Sc3RuC4 [Immm, orthorhombic] by r²SCAN, harmonic → min ω_opt(Γ) (r2SCAN, < 0 if imaginary) 188 cm⁻¹, r2SCAN frequency of the highest-lying Γ phonon before the LO-TO correction 1145 cm⁻¹, lowest cell-doubling phonon frequency (r2SCAN, negative if imaginary) -137 cm⁻¹, most negative vibrational frequency with the r2SCAN meta-GGA (0 if all frequencies are real) -137 cm⁻¹, highest r2SCAN phonon frequency 1145 cm⁻¹
Zr3PbC [Pm-3m, cubic] by r²SCAN, harmonic → min ω_opt(Γ) (r2SCAN, < 0 if imaginary) 108 cm⁻¹, r2SCAN frequency of the highest-lying Γ phonon before the LO-TO correction 500 cm⁻¹, lowest cell-doubling phonon frequency (r2SCAN, negative if imaginary) -90 cm⁻¹, most negative vibrational frequency with the r2SCAN meta-GGA (0 if all frequencies are real) -90 cm⁻¹, highest r2SCAN phonon frequency 509 cm⁻¹
KAg2TaSe4 [Ama2, orthorhombic] by r²SCAN+rVV10, harmonic → min ω_opt(Γ) (r2SCAN, < 0 if imaginary) 12 cm⁻¹, r2SCAN frequency of the highest-lying Γ phonon before the LO-TO correction 279 cm⁻¹, lowest cell-doubling phonon frequency (r2SCAN, negative if imaginary) -24 cm⁻¹, most negative vibrational frequency with the r2SCAN meta-GGA (0 if all frequencies are real) -24 cm⁻¹, highest r2SCAN phonon frequency 284 cm⁻¹
AgZn2InS4 [I-42m, tetragonal] by r²SCAN, harmonic → min ω_opt(Γ) (r2SCAN, < 0 if imaginary) 56 cm⁻¹, r2SCAN frequency of the highest-lying Γ phonon before the LO-TO correction 334 cm⁻¹, lowest cell-doubling phonon frequency (r2SCAN, negative if imaginary) 42 cm⁻¹, most negative vibrational frequency with the r2SCAN meta-GGA (0 if all frequencies are real) 0 cm⁻¹, highest r2SCAN phonon frequency 356 cm⁻¹, first moment of the normalized r2SCAN phonon density of states 192 cm⁻¹